First-principles data

At the r2SCAN level, rhombohedral Zn4KSb3O12 in R3 shows a crystal density of 5.67 g/cm³, an E_hull (compound itself excluded from the hull) of -17 meV per atom and a cohesion energy of 4.07 eV per atom.

When Cu3ErS3 (trigonal, P-3) is measured, the density is 6.16 g/cm³ (X-ray density). According to r2SCAN, rhombohedral Cu3ErS3 in R-3 has a crystal density of 6.27 g/cm³ and an E_hull (compound itself excluded from the hull) of -2 meV per atom.

At the r2SCAN level, perovskite CrCaO3 shows a crystal density of 4.45 g/cm³, an E_hull (compound itself excluded from the hull) of 32 meV per atom and a cohesion energy of 5.49 eV per atom.

According to r2SCAN, tetragonal OsNb2B2 in P4/mnc has a crystal density of 11.06 g/cm³, an E_hull (compound itself excluded from the hull) of 24 meV per atom, a cohesion energy of 7.34 eV per atom and a DOS(E_F) of 0.45 per eV per atom.

According to r2SCAN+rVV10, Li2Tl2GeTe4 in Ibam has a crystal density of 6.04 g/cm³, an E_hull (compound itself excluded from the hull) of 34 meV per atom and a cohesion energy of 2.97 eV per atom.

According to r2SCAN, Zr2TiC2 in C2/m has a crystal density of 5.80 g/cm³, an E_hull (compound itself excluded from the hull) of 65 meV per atom, a cohesion energy of 7.08 eV per atom and a DOS(E_F) of 0.35 per eV per atom.

Measurements on BiAgTe2 (room-temperature phase, hexagonal) find a density of 8.3 g/cm³ (298 K, not thermodynamically stable, X-ray). According to r2SCAN, rhombohedral BiAgTe2 in R-3m has a crystal density of 8.01 g/cm³, an E_hull (compound itself excluded from the hull) of 26 meV per atom and a cohesion energy of 2.61 eV per atom.

When FeLiPO4 (Pnma) is measured, the density is 3.6 g/cm³ (triphylite). At the r2SCAN+U level, triphylite (FeLiPO4) shows a crystal density of 3.60 g/cm³ and an E_hull (compound itself excluded from the hull) of -14 meV per atom.

In experiments on SnFeCu2Se4 (I-42m), the density is 5.6 g/cm³ (tetragonal). According to r2SCAN, tetragonal SnFeCu2Se4 in I-42m has a crystal density of 5.58 g/cm³, an E_hull (compound itself excluded from the hull) of 28 meV per atom and a cohesion energy of 3.59 eV per atom.

According to r2SCAN, Sc3MgIr2 in P4/mmm has a crystal density of 7.76 g/cm³, an E_hull (compound itself excluded from the hull) of 31 meV per atom, a cohesion energy of 5.46 eV per atom and a DOS(E_F) of 0.37 per eV per atom.

According to r2SCAN, triclinic TiZrCa2Si2O10 in P-1 has a crystal density of 3.73 g/cm³, an E_hull (compound itself excluded from the hull) of 10 meV per atom and a cohesion energy of 6.64 eV per atom.

At the r2SCAN+rVV10 level, orthorhombic Bi3Sc4Te in Cmmm shows a crystal density of 7.36 g/cm³, an E_hull (compound itself excluded from the hull) of 13 meV per atom, a cohesion energy of 4.36 eV per atom and a DOS(E_F) of 0.31 per eV per atom.

According to vdW-DF-cx, InAlS2 in P3m1 has a crystal density of 3.29 g/cm³ and an E_hull (compound itself excluded from the hull) of 150 meV per atom.

When ZnSiAs2 (I-42d) is measured, the density is 4.7 g/cm³ (chalcopyrite). At the r2SCAN level, chalcopyrite ZnSiAs2 shows a crystal density of 4.71 g/cm³, an E_hull (compound itself excluded from the hull) of -107 meV per atom and a cohesion energy of 3.24 eV per atom.

At the r2SCAN level, tetragonal Au2BeGeSe4 in I-4 shows a crystal density of 7.23 g/cm³, an E_hull (compound itself excluded from the hull) of 131 meV per atom and a cohesion energy of 3.33 eV per atom.

According to r2SCAN+U, monoclinic AlNiTeO6 in Pc has a crystal density of 5.78 g/cm³ and an E_hull (compound itself excluded from the hull) of 55 meV per atom.